Calculated properties

In₃NbO₄ (Imm2) | DFT (PBEsol) | polycrystalline transverse sound velocity 1.637 km s⁻¹ | θD from the mean sound velocity 204.7 K
MgZnSSe (P4/mmm) | RPA@r²SCAN | enthalpy of formation -1.17 eV atom⁻¹
PtRuAl₂ (Fm3̄m) | GAM | cell volume per atom 13.8 Å^3/atom
Nb₂MoCo (P4/mmm), +3.6% uniaxial strain along [001], other dimensions held | DFT (PBEsol) | density of states within about 0.2 eV of the Fermi energy 0.885 states/eV per atom | average electron speed at the Fermi level 2.966 10⁵ m/s | electron spin polarization in an energy window around EF 19.42 % | maximum site-projected spin moment 1.074 μ_B | strain energy per atom 17.87 meV atom⁻¹ | applied uniaxial stress (σ > 0 for tension) 10.08 GPa
stannite Cu₂CdSnSe₄ | LC-ωPBE | theoretical smallest direct gap 4.865 eV [experiment: band gap = 0.89 eV (tetragonal)]
W2Ti4C5Si (P3m1), on the lattice of W2Mo4C5Si | optB88-vdW | theoretical band gap Eg 0.00 eV
MgPdCuGa (F4̄3m) | DFT (PBEsol) | enthalpy of formation -0.43 eV atom⁻¹
InGaAlN₃ (P3m1), at 2.5 GPa | PET-MAD-S 1.6+D3(BJ) (machine-learned potential) | cell volume per atom 12.1 Å^3/atom
Ba₂TiSnO₆ (Fm3̄m) | N12 | enthalpy of formation -2.65 eV atom⁻¹
PbS2 (I4/mcm), +1.2% uniaxial strain along [100] | r2SCAN meta-GGA | strain energy per atom 0.388 meV atom⁻¹ | applied uniaxial stress (σ > 0 for tension) 0.436 GPa
ZnHfO₃ (Pnma) | r²SCAN+D3(BJ) | average high-frequency dielectric constant 4.596 | orientationally averaged refractive index in the long-wavelength limit 2.144
NbCu₂ (P6/mmm) | BLYP | density of states within about 0.4 eV of the Fermi energy 0.390 states/eV per atom